According to r2SCAN meta-GGA, Y2Rh3CuGe4 in P-4m2 has a mean Bader charge (Y) of 1.78 e, a mean Bader charge (Rh) of -1.03 e, a mean Bader charge (Cu) of -0.12 e and a mean Bader charge (Ge) of -0.09 e.

At the r2SCAN+U+rVV10 level, nickel vanadium fluoride (NiV2F12) in P-1 shows a mean Bader charge (Ni) of 1.57 e, a mean Bader charge (V) of 2.65 e and a mean Bader charge (F) of -0.57 e.

According to r2SCAN meta-GGA, the Pt-In-Sn compound Pt2InSn in Pmmn has a mean Bader charge (Pt) of -0.91 e, a mean Bader charge (In) of 0.85 e and a mean Bader charge (Sn) of 0.97 e.

At the r2SCAN+rVV10 level, cesium potassium tin chloride (CsK2Sn2Cl7) in Imm2 shows a mean Bader charge (Cs) of 0.91 e, a mean Bader charge (K) of 0.84 e, a mean Bader charge (Sn) of 1.30 e and a mean Bader charge (Cl) of -0.74 e.

According to r2SCAN meta-GGA, LiAgTcCl6 in P-31c has a mean Bader charge (Li) of 0.91 e, a mean Bader charge (Ag) of 0.70 e, a mean Bader charge (Tc) of 1.71 e and a mean Bader charge (Cl) of -0.55 e.

At the r2SCAN meta-GGA level, the Hf-Ta-Ru compound HfTa2Ru in Immm shows a mean Bader charge (Hf) of 1.34 e, a mean Bader charge (Ta) of 0.15 e and a mean Bader charge (Ru) of -1.64 e.

At the r2SCAN meta-GGA level, the Zr-Ag-Au compound Zr2Ag3Au2 in Cmmm shows a mean Bader charge (Zr) of 1.40 e, a mean Bader charge (Ag) of -0.30 e and a mean Bader charge (Au) of -0.95 e.

According to r2SCAN meta-GGA, Ba3SrSi2O8 in P-3m1 has a mean Bader charge (Ba) of 1.60 e, a mean Bader charge (Sr) of 1.60 e, a mean Bader charge (Si) of 3.29 e and a mean Bader charge (O) of -1.62 e.

At the r2SCAN+rVV10 level, barium gallium oxide (Ba3GaO) in Pm-3m shows a mean Bader charge (Ba) of 1.13 e, a mean Bader charge (Ga) of -1.89 e and a mean Bader charge (O) of -1.49 e.

According to r2SCAN meta-GGA, V6W3Ru in P21/m has a mean Bader charge (V) of 0.67 e, a mean Bader charge (W) of -0.87 e and a mean Bader charge (Ru) of -1.42 e.

According to r2SCAN meta-GGA, strontium europium aluminum oxide (SrEuAl3O7) in Cmm2 has a mean Bader charge (Sr) of 1.65 e, a mean Bader charge (Eu) of 2.15 e, a mean Bader charge (Al) of 2.55 e and a mean Bader charge (O) of -1.64 e.

According to r2SCAN meta-GGA, In(NO3)3 in Cc has a mean Bader charge (In) of 2.09 e, a mean Bader charge (N) of 0.91 e and a mean Bader charge (O) of -0.53 e.

According to r2SCAN meta-GGA, K2NiF4-type Ba2ZrO4 has a mean Bader charge (Ba) of 1.54 e, a mean Bader charge (Zr) of 2.61 e and a mean Bader charge (O) of -1.42 e.

At the r2SCAN+U level, cesium iron oxide (Cs4Fe2O5) in C2/c shows a mean Bader charge (Cs) of 0.82 e, a mean Bader charge (Fe) of 1.69 e and a mean Bader charge (O) of -1.33 e.

According to r2SCAN meta-GGA, barium platinum sulfide (BaPtS3) in P63/mmc has a mean Bader charge (Ba) of 1.57 e, a mean Bader charge (Pt) of 0.53 e and a mean Bader charge (S) of -0.70 e.

At the r2SCAN meta-GGA level, Mg5Ga6 in P63/mcm shows a mean Bader charge (Mg) of 1.49 e and a mean Bader charge (Ga) of -1.24 e.

According to r2SCAN+rVV10, Pb2P2Se6 in P21/c has a mean Bader charge (Pb) of 1.04 e, a mean Bader charge (P) of 0.41 e and a mean Bader charge (Se) of -0.48 e.

At the r2SCAN+rVV10 level, C15H9I2N in P-1 shows a mean Bader charge (C) of 0.03 e, a mean Bader charge (H) of 0.06 e, a mean Bader charge (N) of -1.31 e and a mean Bader charge (I) of 0.15 e.

At the r2SCAN+rVV10 level, Ba6Pt2IBr3 in C2/m shows a mean Bader charge (Ba) of 1.23 e, a mean Bader charge (Pt) of -1.92 e, a mean Bader charge (I) of -0.88 e and a mean Bader charge (Br) of -0.90 e.

At the r2SCAN meta-GGA level, LuNi2Be3 in P6/mmm shows a mean Bader charge (Lu) of 1.53 e, a mean Bader charge (Ni) of -2.67 e and a mean Bader charge (Be) of 1.27 e.

According to r2SCAN+U, tin molybdenum fluoride (SnMoF6) in C2/m has a mean Bader charge (Sn) of 1.75 e, a mean Bader charge (Mo) of 2.65 e and a mean Bader charge (F) of -0.73 e.

According to r2SCAN+rVV10, C8H28Cu2N12O6S6 in P-1 has a mean Bader charge (Cu) of 0.49 e, a mean Bader charge (C) of 1.22 e, a mean Bader charge (O) of -1.26 e, a mean Bader charge (N) of -1.32 e, a mean Bader charge (H) of 0.50 e and a mean Bader charge (S) of -0.22 e.

According to r2SCAN meta-GGA, Chevrel phase NpMo6Se8 in R-3 has a mean Bader charge (Np) of 1.84 e, a mean Bader charge (Mo) of 0.82 e and a mean Bader charge (Se) of -0.84 e.

According to r2SCAN meta-GGA, the Ta-Fe-Al compound Ta2Fe3Al in P63/mmc has a mean Bader charge (Ta) of 0.73 e, a mean Bader charge (Fe) of -0.96 e and a mean Bader charge (Al) of 1.43 e.

At the r2SCAN+rVV10 level, BeBrCl in Ima2 shows a mean Bader charge (Be) of 1.71 e, a mean Bader charge (Br) of -0.83 e and a mean Bader charge (Cl) of -0.88 e.

According to r2SCAN meta-GGA, yttrium zirconium phosphide (Y3ZrP4) in Cmmm has a mean Bader charge (Y) of 1.81 e, a mean Bader charge (Zr) of 1.88 e and a mean Bader charge (P) of -1.83 e.

At the r2SCAN meta-GGA level, Ta3Nb3Ir2 in R32 shows a mean Bader charge (Ta) of 0.75 e, a mean Bader charge (Nb) of 0.78 e and a mean Bader charge (Ir) of -2.30 e.

At the r2SCAN+rVV10 level, Rb3PaNp2Te6 in C2/m shows a mean Bader charge (Rb) of 0.77 e, a mean Bader charge (Pa) of 1.84 e, a mean Bader charge (Np) of 1.64 e and a mean Bader charge (Te) of -1.24 e.

According to r2SCAN meta-GGA, the Zn-Ga-Al compound ZnGa12Al7 in R-3 has a mean Bader charge (Zn) of -0.25 e, a mean Bader charge (Ga) of -0.34 e and a mean Bader charge (Al) of 0.63 e.

According to r2SCAN meta-GGA, potassium titanium sulfide (K2Ti2S5) in C2/c has a mean Bader charge (K) of 0.83 e, a mean Bader charge (Ti) of 1.84 e and a mean Bader charge (S) of -1.07 e.

According to r2SCAN+rVV10, C19H15NOS2 in P21 has a mean Bader charge (C) of 0.05 e, a mean Bader charge (H) of 0.10 e, a mean Bader charge (O) of -1.27 e, a mean Bader charge (N) of -1.35 e and a mean Bader charge (S) of 0.13 e.

According to r2SCAN meta-GGA, the Sr-Pd-Cu compound Sr4Pd2Cu in Cm has a mean Bader charge (Sr) of 1.17 e, a mean Bader charge (Pd) of -1.68 e and a mean Bader charge (Cu) of -1.33 e.